First-principles data

PBE+D3(BJ) gives a freestanding sheet of BiSbSe2Te (+1% uniaxial strain along the shortest lattice vector) a strain-induced change in total energy of 0.467 meV atom⁻¹ and a uniaxial membrane stress (negative in compression) of 0.565 N/m.

DFT (LDA) gives WMoReSe9 in P3m1 a ΔE_f of 0.26 eV/atom.

DFT-PBE predicts that molybdenum monophosphide (MoP) in P6_3/mmc has a density of states N(E) averaged over approximately E_F ± 0.2 eV of 0.841 states/eV per atom and a mean carrier speed at the Fermi energy of 4.759 10⁵ m/s.

DFT-PBE gives dicopper oxide (Cu2O) in Pn-3m (remark: doubtful) a bulk modulus B_0 of 111 GPa. In experiments on it, the bulk modulus is 111.96 GPa (Cu2O type, adiabatic, Hill average from single-crystal elastic constants, ultrasonic pulse).

DFT-PBEsol predicts that NaPF6 in Fm-3m (remark: without LO-TO splitting) has a highest-frequency Γ mode without LO–TO splitting of 810 1/cm.

PET-OMAD-S+D3(BJ) (machine-learned potential) gives Zn3Se2Te in P6_3mc a Voigt–Reuss–Hill shear modulus of 25.44 GPa, an isotropic Young's modulus in the Voigt–Reuss–Hill (VRH) scheme of 67.07 GPa, an elastic stiffness coefficient c11 of 98.18 GPa, an elastic stiffness coefficient c12 of 48.97 GPa, an elastic stiffness coefficient c13 of 34.56 GPa and an elastic stiffness coefficient c33 of 120.3 GPa.

revPBE+D3(BJ) predicts that ordered In0.5Ga0.25Al0.25N in Cm (remark: doubtful: it includes the strain energy of another functional's geometry) has a ΔE_f of -0.39 eV/atom.

DFT (LDA) predicts that Al2AgCuSc4 in P4/mmm (-1% biaxial strain parallel to (001)) has a density of states N(E) averaged over approximately E_F ± 0.2 eV of 0.874 states/eV per atom, a strain-induced change in total energy of 0.894 meV atom⁻¹ and an average in-plane stress (σ_xx + σ_yy)/2 (tensile > 0) of -0.776 GPa.

DFT (r2SCAN) gives SnSi2 in Imma (remark: doubtful) a density of states N(E) averaged over approximately E_F ± 0.2 eV of 0.063 states/eV per atom.

DFT-PBEsol gives Pb5C2Ge3 in I-4m2 a density of states N(E) averaged over approximately E_F ± 0.2 eV of 0.172 states/eV per atom.

DFT-PBE predicts that TiSnBa2O6 in Fm-3m (+2% biaxial strain in (001), no Poisson relaxation) has a strain-induced change in total energy of 10.78 meV atom⁻¹ and an average in-plane stress (σ_xx + σ_yy)/2 (tensile > 0) of 6.248 GPa.

AM05 gives Al2NiCo in P2_1 (-2% uniaxial deformation along [100]) a density of states N(E) averaged over approximately E_F ± 0.2 eV of 0.749 states/eV per atom.